Calculated properties

When the gas-phase dissociation Cu(NH2)⁻ → Cu + NH2⁻ is calculated with ωB97M-V//ωB97X-D3(BJ) (remark: not checked against measurements), the ΔE of dissociation at 0 K is 2.53 eV.

When the gas-phase dissociation Cu(OAc)⁻ (rearranged) → Cu + OAc⁻ is calculated with ωB97M-V//ωB97X-D3(BJ) (remark: not checked against measurements), the ΔE of dissociation at 0 K is 1.37 eV.

When CrBr3⁺ → CrBr2⁺ + Br (gas phase) is calculated with ωB97M-V//ωB97X-D3(BJ) (remark: not checked against measurements; unsure, as CCSD(T) disagrees; a ground state's spin is unsure; spin-contaminated), the ΔE of dissociation at 0 K is 1.61 eV.

We ran ωB97M-V//ωB97X-D3(BJ) on the gas-phase dissociation BeMe⁺ → Be + CH3⁺ (remark: not checked against measurements) and found that its ΔE of dissociation at 0 K is 4.22 eV.

We ran ωB97M-V//ωB97X-D3(BJ) on the gas-phase reaction SiFBr3⁻ → SiBr3 + F⁻ (remark: not checked against measurements) and found that its ΔE of dissociation at 0 K is 4.16 eV.

We ran ωB97M-V//ωB97X-D3(BJ) on the dissociation of gaseous YCl3(PH3)⁺ into YCl2(PH3) and Cl⁺ (remark: not checked against measurements) and found that its ΔE of dissociation at 0 K is 8.99 eV.

When the gas-phase dissociation InMe(OH)⁺ → InMe⁺ + OH is calculated with ωB97M-V//ωB97X-D3(BJ) (remark: not checked against measurements), the ΔE of dissociation at 0 K is 3.19 eV.

We ran ωB97M-V//ωB97X-D3(BJ) on the gas-phase dissociation GeMeCl2⁻ → GeMeCl + Cl⁻ (remark: not checked against measurements) and found that its ΔE of dissociation at 0 K is 1.90 eV.

When the gas-phase dissociation SnH2(AsH3)⁺ → SnH2⁺ (as loosely held pieces) + AsH3 is calculated with ωB97M-V//ωB97X-D3(BJ) (remark: not checked against measurements), the ΔE of dissociation at 0 K is 0.67 eV.

When the dissociation of gaseous Bi(NH2)2⁻ into Bi(NH2) and NH2⁻ is calculated with ωB97M-V//ωB97X-D3(BJ) (remark: not checked against measurements), the ΔE of dissociation at 0 K is 2.46 eV.

We ran ωB97M-V//ωB97X-D3(BJ) on the dissociation of gaseous InF2Br⁺ into InF2 and Br⁺ (remark: not checked against measurements) and found that its ΔE of dissociation at 0 K is 3.82 eV.

We ran ωB97M-V//ωB97X-D3(BJ) on the gas-phase dissociation RhCp(CO)(SMe2)⁺ → RhCp(CO)⁺ + Me2S (remark: not checked against measurements) and found that its ΔE of dissociation at 0 K is 2.10 eV.

We ran ωB97M-V//ωB97X-D3(BJ) on the gas-phase dissociation SiMe2Cl⁻ → SiMeCl + CH3⁻ (remark: not checked against measurements) and found that its ΔE of dissociation at 0 K is 3.82 eV.

We ran ωB97M-V//ωB97X-D3(BJ) on CF3 elimination from gaseous Si(CF3)Cl⁺ yielding SiCl⁺ (remark: not checked against measurements) and found that its ΔE of dissociation at 0 K is 0.65 eV.

When the gas-phase dissociation SiMe2(NEtMe)⁻ → SiMe2 + NEtMe⁻ is calculated with ωB97M-V//ωB97X-D3(BJ) (remark: not checked against measurements), the ΔE of dissociation at 0 K is 3.10 eV.

We ran ωB97M-V//ωB97X-D3(BJ) on the gas-phase dissociation SnMeCl⁺ → SnMe⁺ + Cl (remark: not checked against measurements) and found that its ΔE of dissociation at 0 K is 2.17 eV.

When the gas-phase dissociation AsH(NHMe)2⁺ → AsH(NHMe)⁺ + NHMe is calculated with ωB97M-V//ωB97X-D3(BJ) (remark: not checked against measurements), the ΔE of dissociation at 0 K is 1.68 eV.

We ran ωB97M-V//ωB97X-D3(BJ) on H2O elimination from gaseous CuCl(OH2)⁺ yielding CuCl⁺ (remark: not checked against measurements; the double hybrid and the other functionals disagree) and found that its ΔE of dissociation at 0 K is 2.16 eV.

When BCl2(OH)⁺ → BCl(OH)⁺ + Cl (gas phase) is calculated with ωB97M-V//ωB97X-D3(BJ) (remark: not checked against measurements), the ΔE of dissociation at 0 K is 0.93 eV.

We ran ωB97M-V//ωB97X-D3(BJ) on bond cleavage in isolated SnF4(C2H4)⁻ giving SnF4⁻ + C2H4 (remark: not checked against measurements) and found that its ΔE of dissociation at 0 K is 0.02 eV.

When the gas-phase dissociation SnEtCl3⁺ → SnCl3⁺ + C2H5 is calculated with ωB97M-V//ωB97X-D3(BJ) (remark: not checked against measurements), the ΔE of dissociation at 0 K is 1.59 eV.

When the gas-phase reaction BaCl2⁻ → BaCl + Cl⁻ is calculated with ωB97M-V//ωB97X-D3(BJ) (remark: not checked against measurements), the ΔE of dissociation at 0 K is 2.35 eV.

When the gas-phase dissociation MnO(OH)⁺ → Mn(OH)⁺ + O is calculated with ωB97M-V//ωB97X-D3(BJ) (remark: not checked against measurements; spin-contaminated), the ΔE of dissociation at 0 K is 2.03 eV.

We ran ωB97M-V//ωB97X-D3(BJ) on the gas-phase dissociation GaBr3(PMe3)⁺ → GaBr2(PMe3)⁺ + Br (remark: not checked against measurements) and found that its ΔE of dissociation at 0 K is 0.75 eV.

When the gas-phase dissociation Mo(tBu)F5⁺ (in loosely held pieces) → MoF5⁺ + tBu is calculated with ωB97M-V//ωB97X-D3(BJ) (remark: not checked against measurements), the ΔE of dissociation at 0 K is 3.98 eV.

When the gas-phase dissociation SiBr(NMe2)2⁺ → SiBr(NMe2)⁺ + NMe2 is calculated with ωB97M-V//ωB97X-D3(BJ) (remark: not checked against measurements), the ΔE of dissociation at 0 K is 4.66 eV.

When the gas-phase dissociation IrCl2(NH2)⁻ → IrCl(NH2) + Cl⁻ is calculated with ωB97M-V//ωB97X-D3(BJ) (remark: not checked against measurements; includes a large, rough spin-orbit shift; a ground state's spin is unsure), the ΔE of dissociation at 0 K is 1.98 eV.

When MoO2H⁻(g) → Mo(O)H⁻(g) + O(g) is calculated with ωB97M-V//ωB97X-D3(BJ) (remark: not checked against measurements; a ground state's spin is unsure), the ΔE of dissociation at 0 K is 7.42 eV.

We ran ωB97M-V//ωB97X-D3(BJ) on the gas-phase dissociation SiF3(NiPr2)⁺ → SiF3 + NiPr2⁺ (rearranged) (remark: not checked against measurements) and found that its ΔE of dissociation at 0 K is 1.19 eV.

When the dissociation of gaseous OsO3F⁺ into OsO3 and F⁺ is calculated with ωB97M-V//ωB97X-D3(BJ) (remark: not checked against measurements; unsure, as CCSD(T) disagrees), the ΔE of dissociation at 0 K is 10.28 eV.

We ran ωB97M-V//ωB97X-D3(BJ) on the gas-phase dissociation YMe2(OH)⁺ → YMe(OH) + CH3⁺ (remark: not checked against measurements) and found that its ΔE of dissociation at 0 K is 4.83 eV.

We ran ωB97M-V//ωB97X-D3(BJ) on the gas-phase dissociation Zn(EtCp)⁺ → Zn⁺ + EtCp (remark: not checked against measurements) and found that its ΔE of dissociation at 0 K is 2.69 eV.